compound; space group; case; theory; remark; relaxation energy (charge +5, from the geometry of charge +4) [eV]; Huang Rhys factor (charge +5, from the geometry of charge +4); effective phonon energy (charge +5, along the +5/+4 configuration coordinate) [meV]; relaxation energy (charge +4, from the geometry of charge +5) [eV]; Huang Rhys factor (charge +4, from the geometry of charge +5); effective phonon energy (charge +4, along the +5/+4 configuration coordinate) [meV]
monoclinic hafnium oxide; P2_1/c; As substitutional on O (As_{O}), O sublattice position coordinated by 3 Hf atoms, mean separation 2.08 Å, total spin magnetization 0 μB (charge state +5), 1 μB (charge state +4), metastable state of the +4 defect; HISS; "it has rearranged away from the named sites; one charge is never the lowest (negative U); such values missed their lab check"; 2.55; 61; 39; 1.19; 56; 17